Calculated properties

## cubic MoSBr in F-43m, #216
r2SCAN results
remark: signs depend on the cell's orientation
piezoelectric charge coefficient d14: -3.6 pC/N